Computed values

single N atom on the Rh(111) surface bearing 2.5 MeC(NMe)2 per nm², 1.57 nm² cell, Me-amd: N,N'-dimethylacetamidinate
functional: r²SCAN+rVV10//rev-vdW-DF2
remark: the same calculation in rev-vdW-DF2 missed its lab check on clean surfaces; the slab's lower magnetic state isn't used; the clean surface's cell may differ in width
weakening of adsorption relative to the clean surface (positive if weaker): -0.01 eV

polar orthorhombic (Pca21) ZrO2 with Y on 3.12% of the cation sites and H on 1.56% of the anion sites, stress-free, one quasi-random Zr31YO63H cell
functional: r²SCAN+rVV10
crystal volume per cation-sublattice site: 34.03 Å^3
mean polar displacement of the anions from their fluorite sites: 0.283 Å

dimerized Si(100) (2×1) with a monolayer of Cl, one on each dimer atom, C atom (in C4H11O3P; bonded to 2 H and 2 C; C-C 1.52 to 1.53 Å) of reacted BuPO3H2 (bonded to the surface, from which Cl came loose), adsorbed at an areal density of 0.42/nm²
functional: r²SCAN ΔSCF on r²SCAN+rVV10 geometries
remark: not checked against measurements; other products may be lower
core-level C 1s binding-energy shift (relative to C bonded to 2 H and 2 C in gaseous BuPO3H2, 1.52 and 1.52 Å from its heavy neighbours): -0.36 eV
initial-state part of the C 1s shift (relative to C bonded to 2 H and 2 C in gaseous BuPO3H2, 1.52 and 1.52 Å from its heavy neighbours): 0.72 eV
final-state (screening) part of the C 1s shift (relative to C bonded to 2 H and 2 C in gaseous BuPO3H2, 1.52 and 1.52 Å from its heavy neighbours): -1.08 eV

bond scission of adsorbed SiH₂ that gives SiH* and H* on iridium (100)
functional: optB88-vdW//rev-vdW-DF2
remark: not checked against measurements
reaction energy for separately adsorbed reactants and products: -1.57 eV

amorphous In-Ga oxide (In:Ga = 3:1), O atom (bonded to 3 In and 1 Ga; 2.66 Å from the defect) at interstitial H (charge +1; as a hydroxyl; nearest metals Ga at 2.2 Å, In at 2.6 Å, In at 2.6 Å, In at 2.7 Å and In at 2.7 Å)
functional: r2SCAN
remark: not checked against measurements; a learned potential made the glass; without the cell's charged background, about 0.2 eV higher per unit of positive charge; with the core hole its sign may differ
O 1s binding energy shift in the initial-state approximation, relative to the O mean in the pristine film: 0.43 eV
initial-state contribution to the O 1s binding energy shift, referenced to the same atom with no defect present: 0.13 eV

MgZnO₂(Pmc21):Nb_Mg 12.5%, 2.6×10²¹ cm⁻³, non-SOC calculation, ordered alloy host at its undoped r2SCAN lattice constants, periodic neutral impurity array
functional: LAK on r²SCAN geometries
remark: not checked against measurements
mean energy of the lowest Nb d resonance in the majority spin channel of the conduction band relative to the VBM: 3.23 eV
low-energy edge of the first majority-spin niobium d level in the conduction band, referenced to the valence band top: 3.20 eV
top of the lowest niobium d level, majority spin, in the conduction band, above the valence band edge: 3.34 eV
occupancy of the lowest majority-spin Nb d level in the conduction band: 100 %
localization on Nb of the lowest majority-spin Nb d level in the CB: 79 %

Zn adatom on Ag(111)
functional: PBEsol
remark: the same calculation in r2SCAN+rVV10 missed its lab check on metal adatoms
Ead, free-atom reference (negative for exothermic adsorption): -1.110 eV

C2H5 adsorbed on Ru(0001) precovered with 2.9 CH2CHCH2 per nm², 1.02 nm² cell
functional: optB88-vdW//rev-vdW-DF2
remark: the same calculation in rev-vdW-DF2 missed its lab check on clean surfaces
formation energy with CH₄(g) and H₂(g) as reference states: 1.01 eV
weakening of adsorption relative to the clean surface (positive if weaker): 0.19 eV

wurtzite GaN (P6₃mc), Ta interstitial, total magnetic moment 1 μB for q = +4 and 0 μB for q = +3, metastable configuration at q = +4
functional: HSE06
remark: the same atoms are lower as another defect; an unsure charge correction
(+4/+3) level relative to the valence band maximum: 0.73 eV
(+4/+3) level's depth below the conduction band minimum: 2.49 eV

amorphous InGaZnO4, Zn atom (bonded to 4 O; 3.88 Å from the defect) at an O vacancy holding one H (charge -1; as H on metal; the missing O was bonded to 1 Ga and 3 Zn; nearest metals Zn at 1.6 Å, Zn at 1.8 Å, Ga at 1.9 Å, Zn at 2.0 Å and In at 3.4 Å)
functional: r2SCAN
remark: not checked against measurements; a learned potential made the glass; metals trap two of the electrons, and in HSE06 such forms are almost never as stable as charge +1; without the cell's charged background, about 0.2 eV higher per unit of positive charge; with the core hole its sign may differ
Zn 1s binding energy shift in the initial-state approximation, relative to the Zn mean in the pristine film: -0.44 eV
initial-state contribution to the Zn 1s binding energy shift, referenced to the same atom with no defect present: -0.13 eV

amorphous In₂O₃ (a-In₂O₃), In atom (bonded to 5 O; 3.89 Å from the defect) at an O vacancy (charge +2; the missing O was bonded to 4 In; nearest metals In at 2.3 Å, In at 2.5 Å, In at 2.5 Å, In at 2.7 Å and In at 3.7 Å)
functional: r2SCAN
remark: such values missed their lab check, which had only other elements; a learned potential made the glass
indium-115 quadrupolar coupling C_Q: -226 MHz
asymmetry ηQ of the quadrupole coupling tensor: 0.26

GaN with SiO₂ films on its polar faces, N atom (bonded to 1 Si at 1.77 Å and 3 Ga at 1.94 to 2.00 Å; bonded to the added Si; 1.5 Å into the GaN from the interface at the Ga face (0001) of GaN) at a Ga dangling bond (backed by three N) with Si in place of the Ga (charge +1; spin moment 1 μB; 0.8 Å into the GaN from the interface at the Ga face (0001) of GaN) in a stack
functional: HSE06 ΔSCF
remark: atoms' shifts narrowly missed their lab check; one small model of the interface; the mean of any spin-split line
ΔBE(N 1s) vs. the interior average of defect-free GaN: 0.66 eV

a-InZnO (In:Zn = 1:3), O atom (bonded to 2 In and 2 Zn; to 1 In and 3 Zn without the defect; 2.99 Å from the defect) at interstitial H (charge +1; as a hydroxyl; nearest metals Zn at 2.3 Å, Zn at 2.5 Å, In at 2.6 Å, In at 2.9 Å and Zn at 2.9 Å)
functional: LAK on r²SCAN geometries
remark: such values missed their lab check; a learned potential made the glass; includes a lasting rearrangement of the glass
¹⁷O QCC (C_Q): -1.53 MHz

YAG (Y3Al5O12) (Ia-3d), P on O's site
functional: DD-RSH-CAM
remark: an unsure finite-size correction; the host's gap may be too wide; this method missed its lab check
(+7/+5) level relative to the valence band maximum: 2.52 eV
(+7/+5) level's depth below the conduction band minimum: 5.56 eV

a single F adatom on bare RuO2(110)
functional: transition-state theory on RPBE with rev-vdW-DF2's prefactor
remark: the same calculation in r2SCAN+rVV10 missed its lab check on barriers; the slab's magnetism may be an artefact
per-path rate constant for hopping in the lowest-barrier direction at 25 °C: 2.9e-05 s⁻¹
per-path rate constant for hopping in the lowest-barrier direction at 100 °C: 0.083 s⁻¹
per-path rate constant for hopping in the lowest-barrier direction at 250 °C: 730 s⁻¹
per-path rate constant for hopping in the lowest-barrier direction at 400 °C: 110000 s⁻¹

[Hg(C₁₀H₁₂N₂O₈)(H₂O)]²⁻ in aqueous solution, capped trigonal prismatic, singlet, ligand bound by 2 amine N and 4 carboxyl O; ligand, in any protonation state: ethylenediaminetetraacetate
functional: ωB97M-V/SMD//B3LYP-D4 with 12 explicit outer waters
intrinsic atomic orbital charge summed over the explicit outer waters: -0.61 e

(0001) face of beta-Si₃N₄ carrying 6.0 NH₂ sites and 6.0 NH sites per nm², band of the C-C stretch of C bonded to three C and Ru (mixed with the antisymmetric deformation of CH3 bonded to C; one mode per cell) at the reacting site after the step Ru(dmbd)(CO)3 → Ru(dmbd)(CO)2* + CO (dmbd = 2,3-dimethylbutadiene), slab model with a cell area of 1.5 nm²
functional: r²SCAN+rVV10
remark: such values missed their lab check in r2SCAN+rVV10; the product may have lower forms
harmonic wavenumber: 1517 cm⁻¹

zinc-blende GaAs (F4̄3m), Te dopant on an As site adjacent to a Zn dopant on a Ga site, charge 0, atom: Zn with 3 As at 2.41 Å and 1 Te at 2.68 Å, part of the defect
functional: r²SCAN ΔSCF
remark: such values missed their lab check, which had only other elements; one k-point can split like atoms by about 0.3 eV
Zn 2p XPS chemical shift vs. Zn on the Ga site (q = -1): 0.47 eV
Zn 2p BE shift due to initial-state effects, relative to the Zn-on-Ga defect at q = -1: 0.46 eV
core-hole screening contribution to the Zn 2p binding-energy shift with respect to substitutional Zn_Ga with charge -1: 0.01 eV

second transition state in the aqueous cleavage of the Ge-O bond of Ge(OH)F2-OSiH3 (a cluster model of SiGe's oxide) by HCl, 3 further explicit waters, etchant at 1 mol/L, its parts already together, associative path; at this point: Ge-O forms and H transfer
functional: ωB97M-V/SMD//B3LYP-D4
WBI(Ge–O_leaving): 0.70
central Ge atomic charge (IAO): 1.66 e
IAO charge q(O) of the leaving atom: -0.98 e

amorphous In-Ga-Zn oxide (In:Ga:Zn = 1:3:2), In atom (bonded to 5 O at 2.04 to 2.24 Å), defect-free, quenched sample 8
functional: r²SCAN with semicore states
remark: such values missed their lab check, which had only other elements; a learned potential made the glass
indium-115 quadrupolar coupling C_Q: 289 MHz

reaction Ni(dmap)2* → Ni(dmap)* + dmap* on Ni/Si-terminated NiSi(010) (axes b < a < c), dmap: 1-dimethylamino-2-propoxide
functional: rev-vdW-DF2
remark: this method missed its lab check
transition-state energy relative to the adsorbed reactant: 0.04 eV
transition-state energy referenced to the vapour-phase reactant: -3.63 eV

gaseous SnMe2(SiH3), name: dimethyl(silyl)tin
functional: binary-encounter-Bethe (BEB) theory on G0W0 levels//ωB97X-D3(BJ)
remark: not checked against measurements
8 eV total electron ionisation (EI) cross-section: 0.107 Å²
10 eV total electron ionisation (EI) cross-section: 0.593 Å²
12 eV total electron ionisation (EI) cross-section: 1.61 Å²
15 eV total electron ionisation (EI) cross-section: 3.79 Å²
20 eV total electron ionisation (EI) cross-section: 7.93 Å²
30 eV total electron ionisation (EI) cross-section: 13.0 Å²

gas-phase reaction Ag(iPr-amd) → Ag + iPr-amd, iPr-amd: N,N'-diisopropylacetamidinato
functional: a collision-limit estimate on r²SCAN-D4//PBE0-D3(BJ)
remark: not checked against measurements
log10(k∞,max/s⁻¹) at 300 °C: 0.1
log10(k∞,max/s⁻¹) at 400 °C: 2.7

clean titanium (0001) surface, ordered monolayer of the amine C12H27N (R-NH2 → RNH2*, R = dodecyl), 1-molecule cell, 4.49 molecules/nm²
functional: optB88-vdW on rev-vdW-DF2 geometries
remark: not checked against measurements; r2SCAN+rVV10's magnetism here may be an artefact; without spin, though the layer may be magnetic
SAM formation energy per molecule vs the unfunctionalized surface and gas-phase precursor (negative if exothermic): -2.45 eV

orthorhombic MgZnO₂ (Pmc2₁), Li dopant on a Mg site, ordered phase of the alloy
functional: r2SCAN
Q_Bader(Li), q = -1: 0.89 e

a-InZnO (In:Zn = 1:5), O atom (neighbours Zn at 1.91 Å (which has 4 O), Zn at 1.92 Å (4 O), Zn at 1.95 Å (4 O), Zn at 2.49 Å (5 O); 2.72 Å from the defect) at interstitial H (charge -1; as H on metal; nearest metals Zn at 1.6 Å, Zn at 1.9 Å, Zn at 2.1 Å, Zn at 3.0 Å and Zn at 3.1 Å)
functional: LAK ΔSCF on r²SCAN geometries
remark: not checked against measurements; a learned potential made the glass; usually not the lowest form at this charge; without the cell's charged background, about 0.2 eV higher per unit of positive charge
core-electron binding energy shift ΔCEBE of O 1s from the O mean in the defect-free film: -0.65 eV

Si2CN4 (Aea2), Ti on C's site
functional: r2SCAN
remark: the spin is unsure
number of singly occupied orbitals in the +2 charge state: 0.0
number of singly occupied orbitals in the +1 charge state: 1
number of singly occupied orbitals in the 0 charge state: 0.0
number of singly occupied orbitals in the -1 charge state: 1
number of singly occupied orbitals in the -2 charge state: 0.0
number of singly occupied orbitals in the -3 charge state: 1

C substituting for Si at the metastable form of the coincidence interface of Si-terminated NiSi2(111) with N-terminated TiN(111), solute on the most compressed Si site, one per 0.88 nm², 7:12 cell match, 10.9° rotation, TiN strain -2.8% and -2.8%
functional: r2SCAN
remark: not checked against measurements; an idealized interface, with no sites tried inside the TiN; the clean interface may be only metastable
segregation energy from its most stable form, off the lattice sites beside an empty Si site, in bulk NiSi2 (negative if bound): -0.33 eV

an extra Ni atom in amorphous La2Hf2O7, charge +3, Fermi level at mid-gap, mean over cells' lowest sites
functional: r²SCAN+rVV10 on r²SCAN geometries
remark: not checked against measurements; a learned potential made the glass
E_sol (ref. bulk Ni): 2.40 eV
solution energy relative to a free Ni atom: -2.45 eV

carbon dangling bond with three silicon back bonds near the interface between SiO₂ and the polar surfaces of 4H-SiC, 0.8 Å into the 4H-SiC from interface 2, the C face, (000-1), of 4H-SiC against SiO2, total charge 0, reaction: C-H + HCl → C-Cl + H2
functional: HSE06
remark: one path at one site in one model; the products have a lower arrangement; not checked against measurements
reverse reaction barrier: 1.62 eV

a-InGaZnO (In:Ga:Zn = 1:4:1), O atom (neighbours Ga at 1.86 Å (which has 4 O), Ga at 1.91 Å (5 O), In at 2.17 Å (5 O)), quenched, defect-free, sample ID 3
functional: r2SCAN
remark: not checked against measurements; a learned potential made the glass
O 1s binding energy shift in the initial-state approximation, relative to the O mean in the pristine film: -0.28 eV

Mo (Im-3m), cleavage through a sheet of V on Mo sites in the (100) plane, 2.52 V per nm² or 1 per 4 primitive cells of the plane, neutral cell, cut between atomic planes 1.58 Å apart
functional: r2SCAN
remark: r2SCAN probably overstates the clean faces' magnetism
unrelaxed separation energy at an opening displacement of 2.2 Å: 6.261 J m⁻²
unrelaxed cleavage energy at full separation: 7.396 J m⁻²